First-principles data

Formula, Symmetry, System, Theory, Remark, Result
Ca2Ni4AlSi3, C222, "Sb substituting for Si (4-fold site), 1 in 9", r²SCAN, -, mean density of states in a window of roughly ±0.4 eV centred on E_F 0.575 states/eV per atom
tetragonal Mg2Rh5AlB2, "P4/mbm, No. 127", "substitutional N on the B site, substituted fraction x = 1/8", HSE06, -, mean density of states in a window of roughly ±0.4 eV centred on E_F 0.194 states/eV per atom
tetragonal LaCo2SiP, "I4mm, No. 107", -, AM05, -, mean density of states in a window of roughly ±0.4 eV centred on E_F 0.753 states/eV per atom; spin polarization P close to the Fermi level 11.45 %; maximum site-projected spin moment 0.528 μ_B
trigonal Nb3WAl2C2, "P3m1, No. 156", "substitutional P on the C site (next to 6 Nb), substituted fraction x = 1/8", rev-vdW-DF2, -, mean density of states in a window of roughly ±0.4 eV centred on E_F 0.416 states/eV per atom
monoclinic Ta3TiC3Si, "Cm, No. 8", "neutral interstitial H atom, 24-atom supercell", HISS, -, mean density of states in a window of roughly ±0.4 eV centred on E_F 0.236 states/eV per atom
trigonal HfZrTi4N6, "P3m1, No. 156", "substitutional F on the N site (site 2 of 6), substituted fraction x = 1/24", HISS, -, mean density of states in a window of roughly ±0.4 eV centred on E_F 0.293 states/eV per atom
cubic Pd7Ni, "Fm-3m, No. 225", "neutral missing Pd atom (next to 2 Ni and 10 Pd), 32-atom supercell", r²SCAN, "doubtful: the cells may be in different spin or electronic states, so their differences needn't come from the stated change", mean density of states in a window of roughly ±0.4 eV centred on E_F 1.123 states/eV per atom; spin polarization P close to the Fermi level -37.72 %; net spin magnetic moment per cell 13.43 μ_B; maximum site-projected spin moment 1.284 μ_B
triclinic Sc3Pd7, "P-1, No. 2", -, BLYP, -, mean density of states in a window of roughly ±0.4 eV centred on E_F 0.337 states/eV per atom
trigonal Nb3Mo3Al2C4, "P3m1, No. 156", "neutral missing Nb atom (site 1 of 3), 48-atom supercell", r²SCAN, "doubtful: the cells may differ in a second way, such as a distortion that only some of them made, so their differences needn't come from the stated change", mean density of states in a window of roughly ±0.4 eV centred on E_F 0.447 states/eV per atom
CoPtPdCu, P4mm, "Ni substituting for Co, 1 in 8", PBEsol, -, mean density of states in a window of roughly ±0.4 eV centred on E_F 0.906 states/eV per atom; spin polarization P close to the Fermi level -47.01 %; maximum site-projected spin moment 1.996 μ_B
Ti3Sn, Pm-3m, "V substituting for Sn, 1 in 8", r²SCAN, -, mean density of states in a window of roughly ±0.4 eV centred on E_F 1.250 states/eV per atom
trigonal CoAu2CuSn4, "P3m1, No. 156", -, HSE12s, -, mean density of states in a window of roughly ±0.4 eV centred on E_F 0.344 states/eV per atom